| Compound | Symmetry | System | Method | Calculated band gap [eV] |
|---|---|---|---|---|
| Sr2KO6I | #148 | +1.5% biaxial strain in the (11-20) plane, other dimensions held | DD-RSH-CAM | 6.94 |
| Pd2W | #71 | +3% biaxial strain in the (001) plane | HSEsol | 0.00 |